Calculated properties

r²SCAN run on amorphous InGaZnO4 cooled from the melt at 270 K/ps, In atom (bonded to 6 O; 3.89 Å from the defect) at an O vacancy (charge 0; the missing O was bonded to 2 In and 1 Ga; nearest metals In at 1.7 Å, In at 2.1 Å, Ga at 2.4 Å, Ga at 3.1 Å and Ga at 3.4 Å) (remark: such values missed their lab check, which had only other elements; a learned potential made the glass; the structure isn't a minimum in HSE06) finished: ¹¹⁵In NMR quadrupolar coupling parameter C_Q = -209 MHz, quadrupolar asymmetry = 0.75